Ag8P [I4/mmm, #139], (100) surface, 8.6 Å thick film by r2SCAN meta-GGA => mean nearest-neighbor separation 2.739 Å, geometric slab thickness excluding atomic radii 7.052 Å, separation of the closest pair of atoms 2.568 Å